At the r²SCAN+rVV10 level, an antiparallel bilayer of WS2 on MoS2 midway between AbA BaB and AbA CbC stacking (sites lettered from the bottom, anions in capitals, strained to a common lattice) (remark: not checked against measurements) shows a total energy referenced to the AbA BaB-stacked structure of 19.93 meV per unit cell, an interlayer separation measured between the facing planes of atoms of 3.252 Å and an electrostatic potential difference (vacuum above minus vacuum below) of 27.1 mV.
At the DFT-PBEsol level, the band of the bend of OH bonded to Si (the higher in wavenumber of 2 such; one mode per cell) at the reacting site after the step O-HfCl3* + NH3 → O-HfCl2(NH2)* + HCl (earlier: HfCl4 binds at O-H and loses Cl as HCl) on hydroxylated α-cristobalite SiO2(101) (single silanols, 4.9 OH/nm²) (1.6 nm² cell) (remark: not checked against measurements; the product may have lower forms) shows an out-of-plane IR intensity per cell of 13 km/mol.
According to ωB97M-V//PBE0-D3(BJ), the gas-phase reaction Zn(OEt)2 → Zn(OH)(OEt) + C2H4 (remark: not checked against measurements) has a ΔH‡_298K for a single step of 251.1 kJ/mol, a single-step Gibbs free energy barrier at 298 K and 1 bar of 248 kJ/mol, a single-step Gibbs free energy barrier at 500 K and 1 bar of 246 kJ/mol and a single-step Gibbs free energy barrier at 700 K and 1 bar of 243 kJ/mol.
According to ωB97M-V//ωB97X-D3(BJ), the gas-phase dissociation Nb(NtBu)F3⁻ → Nb(NtBu)F2⁻ + F (remark: not checked against measurements) has an energy change on dissociation at 0 K of 5.74 eV.